diamond cubic Si (Fd-3m), C on Si's site next to a vacancy of Si, charge -1, spin 1/2, about Cs symmetry, nucleus: Si with 3 Si at 2.33 to 2.34 Å, with the most spin by HSE06 hybrid DFT → Voronoi spin population of the atom 0.546 electrons, s-orbital spin population in the atom's PAW sphere 0.036 electrons, p-projected spin magnetization within the atom's PAW sphere 0.180 electrons, atomic d spin population ρd (PAW sphere) -0.002 electrons